crystal & system & functional & remark & base-10 logarithm of the forward reaction rate constant in s⁻¹ at 200 °C & base-10 logarithm of the forward reaction rate constant in s⁻¹ at 300 °C & base-10 logarithm of the forward reaction rate constant in s⁻¹ at 400 °C \\
\hline
reaction Rh(cod)(Cp)* → Rh(Cp)* + cod* on Rh(111) precovered with 5.1 H per nm² & 1.57 nm² cell, cod: 1,5-cyclooctadiene & harmonic transition-state theory on rev-vdW-DF2 & this method missed its lab check on clean surfaces' barriers; DFT didn't follow the whole path; may be too fast, as any rise to the separated fragments isn't counted & -2.1 & 0.8 & 2.8 \\